First-principles data

- Hf₅S₃Se₅Te₂ (#156), +3% (0001) biaxial strain: vdW-DF-C09 DOS near E_F (about ±0.4 eV) 0.200 states/eV per atom
- AlSbAs₂ (#8): PBEsol+SOC (remark: doubtful) mean magnitude of the group velocity on the Fermi surface 10.32 10⁵ m/s
- K₂FrF₃ (#164), -1.2% uniaxial strain parallel to [0001]: r2SCAN min. optical phonon freq. at Γ (imag. as negative) 53.71 cm⁻¹, average high-frequency dielectric constant 2.182, directionally averaged long-wavelength refractive index 1.477, optical birefringence (extraordinary minus ordinary) -0.031
- alpha-PbO2-type germanium dioxide (#60), -1.5% (001) biaxial strain: PET-MAD-S 1.6+D3(BJ) (machine-learned potential) elastic strain energy 6.351 meV/atom, direction-averaged in-plane stress σ_ip (positive for tension) -7.662 GPa
- MgLu2O4 (Fd-3m): r2SCAN formation energy from the elements -3.48 eV/atom
- AlIn₃Sb₄ (#115): PBEsol formation energy from the elements -0.08 eV/atom
- PbGaIO₆ (#149): PBEsol elastic constant C13 60.21 GPa, elastic constant C33 115.9 GPa, elastic constant C44 41.65 GPa, Poisson's ratio (Hill) 0.309, longitudinal acoustic velocity (polycrystalline average) 4.938 km/s, transverse sound velocity v_t of the polycrystalline aggregate 2.595 km/s
- Ga₃In₂P₃Te₃ (#25): r2SCAN DOS near E_F (about ±0.4 eV) 0.063 states/eV per atom
- Ga₂InNAs₂ (#8): r2SCAN bulk modulus 85 GPa
- GaZn₂Cu (#194), lattice fixed to that of RhZn₂Ga: SOGGA theoretical band gap 0.00 eV
- Sc₂GeSe (#166), +1.12% [0001]/[11̄00] shear strain: HSE06 min. optical phonon freq. at Γ (imag. as negative) 140.1 cm⁻¹
- Sn₂Ir₂Sm (#139): HSEsol total magnetic moment per atom 1.21 μ_B/atom
- BaMgAg2Au (Imm2): PET-MAD-S 1.6 (machine-learned potential) bulk modulus 48 GPa
- Rb₂CsI₃ (#164): DD-r²SCANH theoretical band gap 6.38 eV
- Ge2TeSe4S2 (C2), on the lattice of Sn2TeSe4S2: r²SCAN+rVV10 average nearest-neighbor distance 2.553 Å, Ge-site bond length averaged over the 6 nearest neighbours 2.572 Å
- PbSi₂CGe₂ (#156): r²SCAN+rVV10 formation energy from the elements 0.37 eV/atom
- D03 YMg₃ (#225): PBEsol G_VRH 27.80 GPa, polycrystalline Young's modulus (Hill) 68.54 GPa, elastic constant C11 60.88 GPa, elastic constant C12 33.62 GPa, elastic constant C44 44.64 GPa, Poisson's ratio (Hill) 0.233
- LiNa₂Sb (#194): vdW-DF-cx electron effective mass m* 0.12 m₀
- Ag₃Zr₆TiHf₂ (#65), +1.5% (001) biaxial strain: r2SCAN longest Ti bond length in the first coordination shell 3.178 Å, perpendicular strain ε_⊥ along the (001) normal -1.944 %
- LiGeNO (#59): HSE06 theoretical minimum direct band gap 3.385 eV
- GaV₄Ge (#123), -2% (001) biaxial strain: r2SCAN (remark: without LO-TO splitting) highest-frequency Γ mode without LO–TO splitting 342 cm⁻¹
- Li₂GeSSe₂ (#44): HSE06 (remark: doubtful: two programs disagree under PBEsol) unit cell dimension c 5.868 Å
- Li2SrSiO4 (I-42m): HSE06 unit-cell edge length a 5.161 Å, unit cell dimension c 6.701 Å, mass per unit volume 3.601 g cm⁻³, average nearest-neighbor distance 1.844 Å
- MgGeS₂ (#186): r2SCAN (remark: doubtful: it includes the strain energy of another functional's geometry) formation energy from the elements -0.81 eV/atom
- Hf2AlSi2 (Immm), +0.8% biaxial strain in the (010) plane: PET-MAD-S 1.6 (machine-learned potential) min. optical phonon freq. at Γ (imag. as negative) 90.46 cm⁻¹
- GaScMgO₄ (#74): PBEsol bulk modulus 173 GPa
- Zn3IrSn8 (Pm-3m): HSE06 formation energy from the elements 0.04 eV/atom
- Zn₄Te₃Se (#215): PBEsol (remark: doubtful) static dielectric constant κ 11.4
- TiK₂H₆ (#189): PBEsol electron effective mass m* 2.27 m₀
- Ga₃Pd₂Sc₃Si (#189): r2SCAN V/N 17.3 Å³/atom
- Fe5Ge (P-3m1): WC total magnetic moment per atom 1.82 μ_B/atom
- PdV₄ (#69): HSE06 bulk modulus 201 GPa